## amorphous InGaZnO4 of low density (5.53 g/cm³), Ga atom (bonded to 4 O; 3.48 Å from the defect) at interstitial H (charge -1; as a hydroxyl; nearest metals Zn at 2.3 Å, In at 2.5 Å, In at 2.6 Å, In at 3.0 Å and Ga at 3.5 Å)
DFT (r2SCAN) results
remark: not checked against measurements; a learned potential made the glass; metals trap two of the electrons, and in HSE06 such forms are almost never as stable as charge +1; includes a lasting rearrangement of the glass; without the cell's charged background, about 0.2 eV higher per unit of positive charge; with the core hole its sign may differ
initial-state Ga 1s core-level shift (CLS) from the mean Ga binding energy in the defect-free film: 0.15 eV
initial-state chemical shift of the Ga 1s XPS binding energy from the same atom's defect-free value: -0.07 eV

## quartz (silicon(IV) oxide) [P3₂21, trigonal], complex of a Si-site vacancy and a H interstitial, charge -2, spin 1/2, about C1 symmetry, nucleus: O with 2 Si at 1.60 to 1.81 Å, part of the defect, 2.49 Å from the atom with the most spin
hybrid DFT (HSE06) results
¹⁷O isotropic hyperfine coupling constant: -18.4 MHz
anisotropic ¹⁷O hyperfine coupling constant b (A∥ = a + 2b): -5.23 MHz
¹⁷O quadrupolar coupling constant CQ: -6.56 MHz
EFG asymmetry (Vxx − Vyy)/Vzz: 0.19
spin-up minus spin-down electron count in the atom's Voronoi cell: 0.028 electrons
PAW-sphere s spin population of the atom: 0.002 electrons